First-principles data

Compound; Space group; System; Method; Remark; Result
Hf6PtBi; Pm-3; Pd substituting for Pt, 1 in 4; HSE12; -; electronic DOS in a window of about ±0.4 eV centered on the Fermi energy 0.513 states/eV per atom
Pb2CdSSe2(110); I4mm, No. 107; 11.9 Å film; PBEsol; -; specific surface energy 0.20 J m⁻²
Mg2Cd2ZnS5; Imm2, No. 44; As(S) center (site 5 of 5), 1 in 15; PBEsol; -; "net spin magnetic moment per cell 1 μB; highest spin moment of any atom 0.333 μB"
HfNb2VN4; P3m1, No. 156; -; r2SCAN; -; formation energy per atom -1.35 eV atom⁻¹
FeCo4Al5; P4/mmm; (110) surface, 8.0 Å film; r2SCAN; doubtful; specific surface energy 2.20 J m⁻²
ZrRhGa; Amm2; -; HSEsol; -; electronic DOS in a window of about ±0.4 eV centered on the Fermi energy 0.487 states/eV per atom
Mg14NiSn; Amm2, No. 38; neutral V(Mg) center (site 2 of 7), 32-atom cell; PBEsol; -; electronic DOS in a window of about ±0.4 eV centered on the Fermi energy 0.410 states/eV per atom
SrZn2; P6/mmm, No. 191; Ag(Zn) center, 1 in 24; WC; doubtful: it includes the strain energy of another functional's geometry; substitutional energy -0.21 eV
TaPd2; Immm, No. 71; -; HISS+SOC; -; "electronic DOS in a window of about ±0.2 eV centered on the Fermi energy 0.454 states/eV per atom; average Fermi velocity 6.209 10⁵ m/s"
Ag5Cu3; Pmm2, No. 25; Au(Cu) center (site 2 of 2), 1 in 12; BEEF-vdW; doubtful: it includes the strain energy of another functional's geometry; substitutional energy -0.16 eV
WSnS4; Pmmn; -; rVV10; -; "electronic DOS in a window of about ±0.4 eV centered on the Fermi energy 0.395 states/eV per atom; Voigt–Reuss–Hill shear modulus 16.71 GPa; modulus of elasticity (Hill average) 43.78 GPa; Voigt-Reuss-Hill Poisson ratio ν_VRH 0.310"
Ca3In3Sn2(010); Cmcm, No. 63; 11.6 Å film; PBEsol; -; electronic DOS in a window of about ±0.2 eV centered on the Fermi energy 0.459 states/eV per atom
Sr2BiSbO6; R3, No. 146; -; DD-RSH-CAM; -; theoretical VBM–CBM gap 4.97 eV
Th2Pd2In(100); P4/mbm, No. 127; 15.6 Å film; PET-MAD-S 1.6 (machine-learned potential); -; specific surface energy 1.51 J m⁻²
ScGeO; -; (100) surface slab, about 7 Å thick (on the ordered crystal's own axes), with La for the outermost Sc; r2SCAN; doubtful; electronic DOS in a window of about ±0.2 eV centered on the Fermi energy 0.261 states/eV per atom
SrAg6Sn2; P4/mmm, No. 123; neutral V(Sn) center, 36-atom cell; PBEsol; -; electronic DOS in a window of about ±0.4 eV centered on the Fermi energy 0.352 states/eV per atom
URuB4; Cmmm, No. 65; neutral V(B) center (site 2 of 3), 24-atom cell, from the pure elements; PBEsol; -; formation energy E_f 2.52 eV
Ca2PbSnO6; P21/c; -; SevenNet-0+D3(BJ) (machine-learned potential); without LO-TO splitting; top zone-centre optical mode 626 cm-1
V3CoGaSe8; R3m, No. 160; -; HSE12; -; highest spin moment of any atom 1.738 μB
Ba2Mg17; R-3m, No. 166; Sr(Ba) center, 1 in 4; PBEsol; -; substitutional energy 0.22 eV
Ba3La2Y2O9; R3, No. 146; -; r2SCAN; -; "hole effective mass mh* harmonically averaged over directions 1.368 m_e; ΔH_mix relative to Ba3Y4O9 (R3) and Ba3La4O9 (R3) -5.739 meV per atom"
Ti2Se(100); C2/m, No. 12; 13.7 Å film; PET-OMat-S (machine-learned potential); -; specific surface energy 0.82 J m⁻²
monoclinic Ag2CO3; -; P(C) center, 12.5% P; r2SCAN; -; "cell parameter a 3.154 angstrom; b-axis lattice constant 9.776 angstrom; lattice parameter c 4.949 angstrom; mean dopant–neighbour distance over the 3 closest atoms 1.518 angstrom; atomic volume change ΔΩ/Ω0 1.509 %"
NaMg2InSe4; I-42m, No. 121; -; BEEF-vdW; -; effective mass of electrons 0.22 m_e
Ba4InO; I41/a; (001) surface, 9.0 Å film; PBEsol; -; specific surface energy 0.37 J m⁻²
GaAl3P2Sb2(010); Cm, No. 8; 8.2 Å film; r2SCAN+D3(BJ); doubtful: it includes the strain energy of another functional's geometry; specific surface energy 0.82 J m⁻²
CuInSTe(010); Cc, No. 9; 12.4 Å film; HSE06; -; electron affinity 3.93 eV
Au8Ga2Sb; C2/m; -; r2SCAN; -; V/N 18.6 Å^3/atom
Ba2CuTeO6; C2/m, No. 12; neutral V(Ba) center (12-fold site), 40-atom cell; r2SCAN; -; "average outward relaxation of the first-neighbor shell around the defect 0.072 angstrom; displacement d_max of the most displaced host atom 0.576 angstrom"
Ba2TaRuO6; Fm-3m; -; HSE12s; -; highest spin moment of any atom 0.862 μB
Y2NiZn; -; (110) surface slab, about 10 Å thick, with Sc for the outermost Y; BEEF-vdW; -; electronic DOS in a window of about ±0.2 eV centered on the Fermi energy 0.847 states/eV per atom
Sn3Ge3Si8; P1, No. 1; neutral Ge(Si) center (site 2 of 8), 42-atom cell; PBEsol; -; "average outward relaxation of the first-neighbor shell around the defect 0.038 angstrom; displacement d_max of the most displaced host atom 0.039 angstrom"